DFT results

## Sn adatom on a free-standing GaSe monolayer containing a single top-layer Se vacancy
r2SCAN+rVV10 results
remark: not checked against measurements; may not be converged; assumes that the spin changes freely
barrier to pass through the sheet from its deepest site: 2.79 eV

## one Cr atom on free-standing monolayer 1T-SnS2 with one S vacancy in the upper face
RPBE on r2SCAN+rVV10 geometries results
remark: not checked against measurements; a lower state that displaces an atom of the sheet isn't counted
barrier to pass through the sheet from its deepest site: 1.85 eV

## single Fe atom on freestanding pristine monolayer GaS
rev-vdW-DF2 on r2SCAN+rVV10 geometries results
remark: not checked against measurements
barrier to pass through the sheet from its deepest site: 2.22 eV

## lone Co atom on free-standing defective graphene with a two-atom vacancy
HSE06+rVV10 on r2SCAN+rVV10 geometries results
remark: not checked against measurements; leaving the opening costs more
barrier to pass through the sheet from its deepest site: 0.21 eV

## W adatom on free-standing O-doped 1H-WS₂ monolayer (one upper-face S replaced by O)
r2SCAN+rVV10 results
remark: not checked against measurements; assumes that the spin changes freely; a lower state that displaces an atom of the sheet isn't counted
barrier to pass through the sheet from its deepest site: 3.80 eV

## single strontium adatom on suspended monolayer SnS₂ (1T polytype) without defects
rev-vdW-DF2 on r2SCAN+rVV10 geometries results
remark: not checked against measurements
barrier to pass through the sheet from its deepest site: 2.42 eV

## Mo adatom on a free-standing 1T-ZrS₂ monolayer with a nearest-neighbour S divacancy across the layer, one vacancy in the top and one in the bottom face
HSE06+rVV10 on r2SCAN+rVV10 geometries results
remark: not checked against measurements; may not be converged; the empty opening is metastable; assumes that the spin changes freely
barrier to pass through the sheet from its deepest site: 1.48 eV

## one Co atom on free-standing pristine monolayer 1T-PtS2
HSE06+rVV10 on r2SCAN+rVV10 geometries results
remark: not checked against measurements
barrier to pass through the sheet from its deepest site: 2.60 eV